## Sc2RhPd in P4/mmm
HSE results
volume: 17 Å³ per atom

## NaPS3 in Immm
DFT-LDA results
volume: 22 Å³ per atom